DFT results

DFT-PBEsol predicts that MoPt2 (Immm) (+1.5% shear strain between [001] and [010]) has a nearest-neighbor distance averaged over all atoms of 2.713 Å, a shortest center-to-vertex distance in the Mo coordination polyhedron of 2.737 Å and a d_max from Mo to its first coordination shell of 2.781 Å.
DFT-PBEsol gives GaN2Sc (No. 115) (constrained to the InGaN2 lattice) a nearest-neighbor distance averaged over all atoms of 2.031 Å and a mean bond length between the Sc site and its 4 nearest neighbours of 2.092 Å.
DFT-PBEsol predicts that BrCs2IO6 (No. 8) (remark: doubtful) has a nearest-neighbor distance averaged over all atoms of 2.036 Å.
DFT-PBE gives AlAsGa4PSb3 (No. 8) (+3% strain along [001], no Poisson relaxation) a nearest-neighbor distance averaged over all atoms of 2.554 Å, a shortest center-to-vertex distance in the As coordination polyhedron of 2.536 Å and a d_max from As to its first coordination shell of 2.578 Å.
DFT-PBEsol gives a 2D sheet of TaS2 (tantalum disulfide) (biaxially strained in plane by +0.75%) a nearest-neighbor distance averaged over all atoms of 2.462 Å, a z_max − z_min of the atomic positions of 3.044 Å, a shortest center-to-vertex distance in the S coordination polyhedron of 2.462 Å and a d_max from S to its first coordination shell of 2.462 Å.
DFT-PBE predicts that γ-Nb4N3 (I4/mmm) (+1.2% shear strain between [110] and [001]) has a nearest-neighbor distance averaged over all atoms of 2.178 Å, a shortest center-to-vertex distance in the Nb coordination polyhedron of 2.163 Å and a d_max from Nb to its first coordination shell of 2.200 Å.
DFT-PBEsol predicts that VOF (vanadium(III) oxyfluoride) (No. 14) (+1% strain along [001], no Poisson relaxation) has a nearest-neighbor distance averaged over all atoms of 2.017 Å, a shortest center-to-vertex distance in the O coordination polyhedron of 1.993 Å and a d_max from O to its first coordination shell of 2.045 Å.
DFT-PBEsol predicts that HfO8Si2Zr (No. 82) (constrained to the HfZrGe2O8 lattice) has a nearest-neighbor distance averaged over all atoms of 1.769 Å and a mean bond length between the Si site and its 4 nearest neighbours of 1.686 Å.
DFT-PBEsol gives InN2Y (No. 164) (constrained to the YScN2 lattice) a nearest-neighbor distance averaged over all atoms of 2.330 Å and a mean bond length between the In site and its 6 nearest neighbours of 2.314 Å.
DFT-PBE gives a sheet of Ge4Te3S (+1.6% biaxial strain in its plane) a nearest-neighbor distance averaged over all atoms of 2.581 Å, a z_max − z_min of the atomic positions of 3.022 Å, a shortest center-to-vertex distance in the Ge coordination polyhedron of 2.404 Å and a d_max from Ge to its first coordination shell of 3.250 Å.
DFT-PBE predicts that GaTaC2 (P63mc) (on the lattice of GaVC2) has a nearest-neighbor distance averaged over all atoms of 1.979 Å and a mean bond length between the Ta site and its 4 nearest neighbours of 2.009 Å.
DFT-r2SCAN gives CN3Zr6 (No. 146) (+2.25% strain along [0001], no Poisson relaxation) a nearest-neighbor distance averaged over all atoms of 2.295 Å, a shortest center-to-vertex distance in the C coordination polyhedron of 2.307 Å and a d_max from C to its first coordination shell of 2.339 Å.